Calculated properties

## monoclinic Nb2O2F3 in #15
DFT (r2SCAN) results
average linear thermal expansion coefficient at 100 K: -0.2 ×10⁻⁶ K⁻¹
average linear thermal expansion coefficient at 200 K: 1.8 ×10⁻⁶ K⁻¹
average linear thermal expansion coefficient at 300 K: 3.1 ×10⁻⁶ K⁻¹
average linear thermal expansion coefficient at 400 K: 3.8 ×10⁻⁶ K⁻¹
average linear thermal expansion coefficient at 500 K: 4.1 ×10⁻⁶ K⁻¹
average linear thermal expansion coefficient at 700 K: 4.5 ×10⁻⁶ K⁻¹

## orthorhombic CrWO4 in #65
r2SCAN+U results
average linear thermal expansion coefficient at 1300 K: 5.6 ×10⁻⁶ K⁻¹

## orthorhombic CoCrO4 in #63
r2SCAN+U results
average linear thermal expansion coefficient at 1000 K: 11.5 ×10⁻⁶ K⁻¹

## Sc3VO6 in R-3
r2SCAN+U results
average linear thermal expansion coefficient at 100 K: 2.0 ×10⁻⁶ K⁻¹
average linear thermal expansion coefficient at 200 K: 5.3 ×10⁻⁶ K⁻¹
average linear thermal expansion coefficient at 300 K: 7.0 ×10⁻⁶ K⁻¹
average linear thermal expansion coefficient at 400 K: 7.8 ×10⁻⁶ K⁻¹
average linear thermal expansion coefficient at 500 K: 8.3 ×10⁻⁶ K⁻¹
average linear thermal expansion coefficient at 700 K: 8.7 ×10⁻⁶ K⁻¹

## monoclinic ordered In1.75Ga0.25O3 in #15
DFT (r2SCAN) results
average linear thermal expansion coefficient at 1000 K: 8.8 ×10⁻⁶ K⁻¹
average linear thermal expansion coefficient at 1300 K: 8.9 ×10⁻⁶ K⁻¹

## marcasite-type RuTe2 in #58
DFT (r2SCAN) results
average linear thermal expansion coefficient at 1000 K: 8.0 ×10⁻⁶ K⁻¹
average linear thermal expansion coefficient at 1300 K: 8.0 ×10⁻⁶ K⁻¹

## kotoite-type Mn3(BO3)2
r2SCAN+U results
average linear thermal expansion coefficient at 100 K: 4.0 ×10⁻⁶ K⁻¹
average linear thermal expansion coefficient at 200 K: 7.6 ×10⁻⁶ K⁻¹
average linear thermal expansion coefficient at 300 K: 8.9 ×10⁻⁶ K⁻¹
average linear thermal expansion coefficient at 400 K: 9.6 ×10⁻⁶ K⁻¹
average linear thermal expansion coefficient at 500 K: 10.0 ×10⁻⁶ K⁻¹
average linear thermal expansion coefficient at 700 K: 10.5 ×10⁻⁶ K⁻¹

## Ga3AlP4 in P-43m
DFT (r2SCAN) results
average linear thermal expansion coefficient at 1000 K: 6.0 ×10⁻⁶ K⁻¹
average linear thermal expansion coefficient at 1300 K: 6.1 ×10⁻⁶ K⁻¹

## hexagonal HfMn6Ge6 in #191
DFT (r2SCAN) results
average linear thermal expansion coefficient at 1000 K: 13.7 ×10⁻⁶ K⁻¹

## rhombohedral Ba2SrTeO6 in #148
DFT (r2SCAN) results
average linear thermal expansion coefficient at 100 K: 6.2 ×10⁻⁶ K⁻¹
average linear thermal expansion coefficient at 200 K: 8.4 ×10⁻⁶ K⁻¹
average linear thermal expansion coefficient at 300 K: 9.5 ×10⁻⁶ K⁻¹
average linear thermal expansion coefficient at 400 K: 10.1 ×10⁻⁶ K⁻¹
average linear thermal expansion coefficient at 500 K: 10.5 ×10⁻⁶ K⁻¹

## NaCl-type HfC
DFT (r2SCAN) results
average linear thermal expansion coefficient at 1000 K: 7.0 ×10⁻⁶ K⁻¹
average linear thermal expansion coefficient at 1300 K: 7.1 ×10⁻⁶ K⁻¹

## ZnO
DFT (r2SCAN) results
average linear thermal expansion coefficient at 200 K: 2.1 ×10⁻⁶ K⁻¹
average linear thermal expansion coefficient at 300 K: 3.8 ×10⁻⁶ K⁻¹
average linear thermal expansion coefficient at 400 K: 4.7 ×10⁻⁶ K⁻¹
average linear thermal expansion coefficient at 500 K: 5.2 ×10⁻⁶ K⁻¹
average linear thermal expansion coefficient at 700 K: 5.6 ×10⁻⁶ K⁻¹
average linear thermal expansion coefficient at 1000 K: 5.9 ×10⁻⁶ K⁻¹
observed: linear thermal expansion coefficient = 4 10⁻⁶/K (hexagonal, single crystal, whisker)